{"compound": "intermetallic VCo8", "space_group": "I4/mmm", "system": "neutral interstitial H, 27-atom cell, V-rich", "method": "r2SCAN+rVV10", "remark": "doubtful", "energy of formation [eV]": 0.23}
{"compound": "Ti4NbCN4", "space_group": "R-3m", "system": "neutral Ti vacancy (next to 6 N), 40-atom cell, from the pure elements", "method": "r2SCAN+SOC", "remark": "doubtful: it includes the strain energy of another functional's geometry", "energy of formation [eV]": 3.29}
{"compound": "intermetallic Ti6TaCo5", "space_group": "Immm", "system": "neutral Co vacancy defect (site 1 of 3), 24-atom cell, from the pure elements", "method": "PBEsol", "energy of formation [eV]": 1.93}
{"compound": "SiGe", "space_group": "R3", "system": "neutral Ge vacancy (next to 2 Ge and 2 Si), 32-atom cell, Ge-rich", "method": "r2SCAN+rVV10", "energy of formation [eV]": 1.84}
{"compound": "Sn4Ge3Si9", "space_group": "Pm", "system": "neutral Ge vacancy defect (next to 2 Ge, 1 Si and 1 Sn), 32-atom cell, from the pure elements", "method": "OFR2", "remark": "doubtful: it includes the strain energy of another functional's geometry", "energy of formation [eV]": 1.85}
{"compound": "CsSnSb", "space_group": "C2/m", "system": "neutral Sn vacancy, 36-atom cell, from the pure elements", "method": "PBEsol", "energy of formation [eV]": 0.81}
{"compound": "manganese tin sulfide Mn2SnS6", "space_group": "C2/m", "system": "neutral Mn self-interstitial, 27-atom cell, from the pure elements", "method": "LDA", "remark": "doubtful: it includes the strain energy of another functional's geometry", "energy of formation [eV]": -0.79}
{"compound": "intermetallic TiAgAl2", "space_group": "P4mm", "system": "neutral Al vacancy defect (next to 4 Ag and 8 Al), 32-atom cell, from the pure elements", "method": "PBEsol", "energy of formation [eV]": 0.43}
{"compound": "palladium gallium oxide PdGaO2", "space_group": "P6_3/mmc", "system": "neutral Ga vacancy defect, 32-atom cell, from the pure elements", "method": "PET-OMAD-S (machine-learned potential)", "energy of formation [eV]": 6.14}
{"compound": "platinum bismuth antimonide Pt2BiSb", "space_group": "P-6m2", "system": "neutral interstitial O, 32-atom cell, from the pure elements", "method": "vdW-DF-C09", "remark": "doubtful: it includes the strain energy of another functional's geometry", "energy of formation [eV]": -0.25}
{"compound": "K3Ta2PbO9", "space_group": "P-3m1", "system": "neutral O vacancy (next to 1 Pb and 1 Ta), 30-atom cell, from the pure elements", "method": "HSE06", "remark": "doubtful: it includes the strain energy of another functional's geometry", "energy of formation [eV]": -1.84}
{"compound": "intermetallic Ir5Rh3", "space_group": "Cmmm", "system": "neutral Rh vacancy defect (next to 8 Ir and 4 Rh), 32-atom cell, Ir-rich", "method": "PBEsol", "energy of formation [eV]": 1.97}
{"compound": "intermetallic FePt3", "space_group": "P6_3/mmc", "system": "neutral interstitial H, 24-atom cell, Pt-rich", "method": "r2SCAN", "energy of formation [eV]": 0.60}
{"compound": "intermetallic Co2Pt5Ni5", "space_group": "C2/m", "system": "neutral Co vacancy defect, 36-atom cell, from the pure elements", "method": "HSE06", "remark": "doubtful: it includes the strain energy of another functional's geometry", "energy of formation [eV]": 0.98}
{"compound": "KGeF2Cl", "space_group": "P21/m", "system": "neutral F vacancy, 40-atom cell, from the pure elements", "method": "HSE06", "remark": "doubtful: it includes the strain energy of another functional's geometry", "energy of formation [eV]": 4.87}
{"compound": "intermetallic ScZrBi", "space_group": "I4/mmm", "system": "neutral Bi self-interstitial, 30-atom cell, from the pure elements", "method": "LDA", "remark": "doubtful: it includes the strain energy of another functional's geometry", "energy of formation [eV]": 1.47}
{"compound": "intermetallic CaAu6Ga2", "space_group": "P-31m", "system": "neutral Ga self-interstitial, 27-atom cell, from the pure elements", "method": "SevenNet-0 (machine-learned potential)", "energy of formation [eV]": 0.25}
{"compound": "intermetallic Rh3CuAl2", "space_group": "P4/mmm", "system": "neutral Rh vacancy defect (14-fold site), 24-atom cell, from the pure elements", "method": "AM05", "remark": "doubtful: it includes the strain energy of another functional's geometry", "energy of formation [eV]": 2.30}
{"compound": "In4Ga4S3Se5", "space_group": "P3m1", "system": "neutral S-on-Se antisite (site 1 of 5), 48-atom cell, from the pure elements", "method": "PET-OMat-S (machine-learned potential)", "remark": "doubtful: it includes the strain energy of another functional's geometry", "energy of formation [eV]": -0.21}
{"compound": "potassium silver ruthenium chloride KAgRuCl6", "space_group": "P312", "system": "neutral interstitial He, 27-atom cell, from the pure elements", "method": "r2SCAN", "energy of formation [eV]": 0.03}
{"compound": "GeSi4C4Sn", "space_group": "I-4", "system": "neutral Si-on-Sn antisite, 40-atom cell, from the pure elements", "method": "MS0", "remark": "doubtful: it includes the strain energy of another functional's geometry", "energy of formation [eV]": -1.03}
{"compound": "hafnium zirconium carbide Hf3ZrC4", "space_group": "P4/mmm", "system": "neutral C vacancy defect (next to 5 Hf and 1 Zr), 32-atom cell, from the pure elements", "method": "PET-MAD-S 1.6 (machine-learned potential)", "energy of formation [eV]": 1.45}
{"compound": "Y4Ni2InSn4", "space_group": "P-1", "system": "neutral Y vacancy (16-fold site), 33-atom cell, from the pure elements", "method": "vdW-DF-cx", "remark": "doubtful: it includes the strain energy of another functional's geometry", "energy of formation [eV]": 3.42}
{"compound": "thallium gold oxide TlAu3O6", "space_group": "C2/m", "system": "neutral Tl self-interstitial, 30-atom cell, from the pure elements", "method": "r2SCAN+rVV10", "energy of formation [eV]": 2.48}